Q: What does PBEsol give for SnHg2Be3Se6 [C2, No. 5]?
A: The reciprocal of the direction-averaged inverse hole effective mass is 1.126 m_e.

Task: estimate the mBJ result for ordered Sn0.25Ge0.5Si0.25O2 [Cmmm, No. 65] (under uniaxial strain of -1.6% in the [010] direction).
Answer: reciprocal of the direction-averaged inverse hole effective mass 1.742 m_e

Task: estimate the AM05 result for ordered K2PtTe1.5Se0.5 [Cm, No. 8] ((100) in-plane biaxial strain of +0.8%).
Answer: reciprocal of the direction-averaged inverse hole effective mass 1.464 m_e

Task: estimate the WC result for CaMnCl6 [R-3, No. 148].
Answer: reciprocal of the direction-averaged inverse hole effective mass 3.182 m_e and largest single-site spin moment (m_max) 2.764 μB

Task: estimate the vdW-DF-cx result for CuLuTe2 [R-3m] (remark: doubtful: the gap is so narrow that the bands may be inverted).
Answer: reciprocal of the direction-averaged inverse hole effective mass 0.218 m_e

Task: estimate the r²SCAN+D3(BJ) result for C2Cl4N3As [Cmcm, No. 63] (remark: doubtful).
Answer: reciprocal of the direction-averaged inverse hole effective mass 1.924 m_e

Task: estimate the r²SCAN+D3(BJ) result for C10Br8 [P21/c, No. 14].
Answer: reciprocal of the direction-averaged inverse hole effective mass 1.791 m_e

Task: estimate the rev-vdW-DF2 result for CSe2 (carbon diselenide) [P42/mnm, No. 136] (under an applied pressure of 1.5 GPa) (remark: doubtful).
Answer: reciprocal of the direction-averaged inverse hole effective mass 0.617 m_e